We ran DD-RSH-CAM on interstitial Mn in luzonite Ga3AlAs4 (space group P-43m) (an ordered alloy) (remark: a lower state may be missing; this method missed its lab check) and found that its highest stable defect charge state is 2 e and its lowest stable charge state is 0.00 e.